First-principles data

At the LAK on r2SCAN geometries level, an O atom (bonded to 3 Ga and 1 Zn at 1.89 to 2.12 Å) in amorphous InGaZnO4 (cooled at 270 K/ps) (defect-free, quenched sample 8) (remark: such values missed their lab check; a learned potential made the glass) shows a quadrupole coupling C_Q of ¹⁷O of 3.02 MHz.
According to LAK on r2SCAN geometries, an O atom (bonded to 3 In and 1 Ga; 2.83 Å from the defect) at an O vacancy holding one H (charge -1; as H on metal; the missing O was bonded to 2 In, 1 Ga and 1 Zn; nearest metals Zn at 1.9 Å, In at 2.0 Å, In at 2.5 Å, Ga at 2.6 Å and Zn at 3.2 Å) in amorphous multicomponent oxide with In, Ga and Zn cations in a mole ratio of 2:1:2 (remark: such values missed their lab check; a learned potential made the glass; metals trap two of the electrons, and in HSE06 such forms are almost never as stable as charge +1) has a quadrupole coupling C_Q of ¹⁷O of -1.29 MHz.
At the r²SCAN level, an O atom (bonded to 1 In and 3 Zn at 1.87 to 2.27 Å) in amorphous In-Zn-O with In:Zn = 1:1 (quenched structure 3, no defects) (remark: such values missed their lab check; a learned potential made the glass) shows a quadrupole coupling C_Q of ¹⁷O of 3.11 MHz and a field-gradient asymmetry η of 0.62.
At the r²SCAN level, an O atom (bonded to 2 In and 2 Zn; 2.82 Å from the defect) at an O vacancy holding one H (charge +1; as H on metal; the missing O was bonded to 1 In, 1 Ga and 2 Zn; nearest metals Ga at 1.8 Å, Zn at 2.0 Å, In at 2.1 Å, Zn at 2.7 Å and Zn at 3.0 Å) in amorphous In-Ga-Zn oxide (In:Ga:Zn = 5:1:6) (remark: such values missed their lab check; a learned potential made the glass) shows a quadrupole coupling C_Q of ¹⁷O of 2.54 MHz and a field-gradient asymmetry η of 0.52.